Simulation summary

When Rb2Na(O2)4 [C2/m] is calculated with r²SCAN, the E_f is -0.75 eV atom⁻¹.
We ran r²SCAN on La5AgAl4 [P4/mmm] and found that its E_f is -0.36 eV atom⁻¹.
When Ti4SnC2S [P-6m2] is calculated with r²SCAN, the E_f is -1.11 eV atom⁻¹.
When Zr4NbAu3 [P4/mmm] is calculated with r²SCAN, the E_f is -0.39 eV atom⁻¹.
When Ca2MgPd3Al4 [P-4m2] is calculated with r²SCAN, the E_f is -0.62 eV atom⁻¹.
When YVO3 [P63cm] is calculated with r2SCAN+U, the E_f is -3.17 eV atom⁻¹.
We ran r²SCAN on NaBe2AsH2 [P21/m] and found that its E_f is -0.33 eV atom⁻¹.
When ZrSnCl6 [R-3] is calculated with r2SCAN+rVV10, the E_f is -1.79 eV atom⁻¹.
We ran r2SCAN+rVV10 on Cs2Pd2Au [R-3m] and found that its E_f is -0.14 eV atom⁻¹.
We ran r2SCAN+U on Cr3(P2O7)2 [P-1] and found that its E_f is -2.34 eV atom⁻¹.
When ordered Ba0.5Sr0.5AgTeF [P4mm] is calculated with r²SCAN, the E_f is -2.17 eV atom⁻¹.
We ran r2SCAN+rVV10 on C6H4N10S2Zn [C2/c] and found that its E_f is 0.19 eV atom⁻¹.
When Rh2CuZn [C2/m] is calculated with r²SCAN, the E_f is -0.14 eV atom⁻¹.
We ran r²SCAN on KAg2YF6 [R3] and found that its E_f is -2.79 eV atom⁻¹.
We ran r²SCAN on ScRu2Si [P4/mmm] and found that its E_f is -0.72 eV atom⁻¹.
When Cu2SnTe4 [I-42m] is calculated with r2SCAN+rVV10, the E_f is -0.09 eV atom⁻¹.
We ran r²SCAN on K2SrNp2O7 [I4/mmm] and found that its E_f is -2.96 eV atom⁻¹.
When ordered Cs3AuI0.5Cl1.5 [C2/m] is calculated with r2SCAN+rVV10, the E_f is -1.51 eV atom⁻¹.
We ran r²SCAN on WNi9Zn2 [P4/mmm] and found that its E_f is -0.12 eV atom⁻¹.
We ran r²SCAN on Y2PdZn3 [Pmm2] and found that its E_f is -0.58 eV atom⁻¹.
We ran r²SCAN on Ca4Ag5Ge3 [Cm] and found that its E_f is -0.46 eV atom⁻¹.
When Ba6AuZn2N [P21/c] is calculated with r²SCAN, the E_f is -0.36 eV atom⁻¹.
We ran r²SCAN on yttrium hexacyanocobaltate (YCo(CN)6) [P63/mmc] and found that its E_f is -0.14 eV atom⁻¹.
When C17H14N2O [P-1] is calculated with r2SCAN+rVV10, the E_f is -0.04 eV atom⁻¹.
When Ba2NiIrO6 [Fm-3m] is calculated with r2SCAN+U, the E_f is -2.00 eV atom⁻¹.
When Gd3O4Cl [Cmcm] is calculated with r²SCAN, the E_f is -3.59 eV atom⁻¹.
We ran r²SCAN on Ti2AuN [Cmcm] and found that its E_f is -1.26 eV atom⁻¹.
When SrRu2Al9 [P6/mmm] is calculated with r²SCAN, the E_f is -0.45 eV atom⁻¹.
We ran r²SCAN on Zr4CoRh [I422] and found that its E_f is -0.37 eV atom⁻¹.
When La12Pd5Sn [Immm] is calculated with r²SCAN, the E_f is -0.58 eV atom⁻¹.
When CaInP [P4/nmm] is calculated with r2SCAN+rVV10, the E_f is -0.88 eV atom⁻¹.
When ordered K0.5Na0.5Cl [R-3m] is calculated with r2SCAN+rVV10, the E_f is -2.20 eV atom⁻¹.